First-principles data

We ran r2SCAN on the C_S-N_S complex in 2H-MoS2 (2H polytype, at the measured lattice, charge -1, C3v symmetry, local vibrational mode: the 4th highest of 4, mostly of atoms other than the defect's N and C, in a phonon gap) (remark: its lab check passed, but had no case like this) and found that its harmonic vibrational frequency shift on substituting ¹³C for the defect's ¹²C is -0.3 cm^-1.
We ran r2SCAN on Li_Ga in wurtzite GaN in P6_3mc (charge -2, C3v symmetry, local vibrational mode: the 5th highest of 7, mostly of atoms other than the defect's Li, in a phonon gap) (remark: its lab check passed, but had no case like this) and found that its harmonic frequency shift on replacing the defect's ⁷Li with ⁶Li is 0.5 cm^-1 and its Δω_harm (¹⁴N → ¹⁵N at an N site 2.03 Å from the defect Li) is -7.5 cm^-1.